{"formula": "4H-silicon carbide", "case": "complex formed by a beryllium-for-silicon substitution and a vanadium-for-silicon substitution, 4H polytype, charge 0, spin 1/2, on the hexagonal site of Si and the quasi-cubic site of Si, about C1 symmetry, nucleus: V with 4 C at 1.85 to 1.97 Å, part of the defect, 4.45 Å from the atom with the most spin", "xc": "r2SCAN on HSE06 geometries", "remark": "not checked against measurements", "⁵¹V quadrupolar coupling constant [MHz]": -3.72}